First-principles data

At the r²SCAN level, an O vacancy close to the o-HfO$_2$(100)/a-SiO$_2$ heterointerface (0.3 Å from interface 1 on the o-HfO$_2$ side, site with 2 Hf and 1 Si neighbours) (remark: one site in one model; shallow levels aren't counted) shows a q$_{stable}$ at E$_F$ = E$_{VBM}$ of orthorhombic HfO$_2$ of 2 e and a most stable charge state for E$_F$ at the conduction band minimum of orthorhombic HfO$_2$ of -2 e.